compound; space group; functional; remark; result
MgCd3Zn2Se6; P3m1; r2SCAN+rVV10; -; m_h* (harmonic average over directions) 0.381 m0
RbAgAu2Se2; C2/m; DFT (r2SCAN); -; m_h* (harmonic average over directions) 0.470 m0
LaBiO2S; I4mm; DFT (LDA); doubtful; m_h* (harmonic average over directions) 1.566 m0
KNaLi2Se2; P4mm; DFT (r2SCAN); doubtful; m_h* (harmonic average over directions) 0.806 m0
ZnNi2V2O8; Cmce; r2SCAN+rVV10; -; "m_h* (harmonic average over directions) 1.794 m0; maximum local spin moment 1.640 μ_B; mixing enthalpy with respect to Cmce Zn3V2O8 and Cmce Ni3V2O8 1.120 meV/atom"
Al6N5P; P31m; DFT (r2SCAN); doubtful; m_h* (harmonic average over directions) 0.863 m0
Mg2HgO3; R-3m; r2SCAN+D3(BJ)-ATM; -; m_h* (harmonic average over directions) 1.143 m0
Rb2CuBi; Cmcm; DFT (r2SCAN); doubtful; m_h* (harmonic average over directions) 1.663 m0
SnGe2SiSe8; P-4; DFT (r2SCAN); -; "m_h* (harmonic average over directions) 0.538 m0; G_VRH 12.55 GPa; VRH Young's modulus 30.94 GPa; c11 35.60 GPa; c12 0.34 GPa"
GaAsSe4; P-42c; DFT (r2SCAN); doubtful; m_h* (harmonic average over directions) 0.889 m0
Rb4AgH5; R-3m; r2SCAN+D3(BJ)-ATM; -; m_h* (harmonic average over directions) 1.186 m0
Zn3HgS2Se2; C2; DFT-PBEsol; -; "m_h* (harmonic average over directions) 0.210 m0; G_VRH 26.39 GPa; VRH Young's modulus 70.01 GPa; highest Γ-point phonon frequency of the simulation cell 310.6 cm-1; mixing enthalpy with respect to I-42d Hg2SSe and I-42d Zn2SSe 8.451 meV/atom; Voigt-Reuss-Hill Poisson ratio ν_VRH 0.326"
KGaSn; P63/mmc; DFT (r2SCAN); doubtful: the gap is so narrow that the bands may be inverted; m_h* (harmonic average over directions) 0.046 m0
BeZnPbTe3; Cc; DFT (r2SCAN); -; m_h* (harmonic average over directions) 0.525 m0
Pb2AlNbO6; Pmm2; DFT (LDA); -; m_h* (harmonic average over directions) 0.490 m0
HfZr2S5Se; P3m1; rev-vdW-DF2; -; m_h* (harmonic average over directions) 0.298 m0